Simulation summary

cubic Ba3MgTe4 [Pm-3m, no. 221]
functional: r²SCAN
average volume per atom: 40.7 Å³/atom

tetragonal Ir5Ni [P4/mmm, no. 123], ε_biax = +2% in the (110) plane
functional: PBEsol
average volume per atom: 13.8 Å³/atom

rhombohedral Pt3Ag5 [R-3m, no. 166]
functional: optB88-vdW
average volume per atom: 16.7 Å³/atom

BePbSb2 [I-42d]
functional: r2SCAN+D3(BJ)
average volume per atom: 28.9 Å³/atom